Calculated properties

According to r²SCAN+rVV10, the reaction Al(CH3)3(g) + H* → Al(CH3)2* + CH4(g) (exchange with a surface group; the two bonds swap partners) at a surface C atom on H-covered 4H-SiC(000-1) (0.98 nm² cell) has a change in the cell's outward dipole (at the transition state, from the surface before the step) of -0.23 e Å and a change in the cell's outward dipole (after the step, with any gaseous product gone, from the surface before the step) of -0.12 e Å.

According to LAK on r²SCAN geometries, an O atom (bonded to 1 Ga and 2 Zn at 1.83 to 2.02 Å) in low-density amorphous InGaZnO4 (4.75 g/cm³) (defect-free, melt-quenched sample 6) (remark: such values missed their lab check; a learned potential made the glass) has a quadrupole coupling C_Q of ¹⁷O of 4.39 MHz.

At the transition-state theory on HSE06-D3(BJ)//r²SCAN+rVV10 level, the reaction Ru(tmm)(CO)3 → Ru(tmm)(CO)2* + CO (Ru(tmm)(CO)3 = tricarbonyl(trimethylenemethane)ruthenium) at a full inhibitor layer of pyridine (bound by pyridine + H* → C5H6N*; 1.4 per nm²), less one molecule per cell, on amorphous TiO2 with 4.1 OH per nm² (1.46 nm² cell, gas at 10 Pa) (remark: not checked against measurements; an unconfirmed saddle; one patch of a glass that a learned potential made; with estimated vibrations) shows a log10 of the net rate per site in s⁻¹, ignoring competing reactions (150 °C) of -13.9, a log10 of the net rate per site in s⁻¹, ignoring competing reactions (250 °C) of -11.4 and a log10 of the net rate per site in s⁻¹, ignoring competing reactions (350 °C) of -9.7.

At the LAK ΔSCF on r²SCAN geometries level, an O atom (bonded to 3 Hf at 2.04 to 2.08 Å; 3.8 Å into the monoclinic HfO2(010) from the electrode's outer plane) in a stack of monoclinic HfO2(010) between Pt(111) electrodes (remark: atoms' shifts narrowly missed their lab check; one small model of the interface; the shift's zero is unsure by a few tenths of an eV) shows a core-level O 1s binding-energy shift (relative to the mean line 3 to 5.5 Å from the metal in the monoclinic HfO2(010)) of -0.31 eV.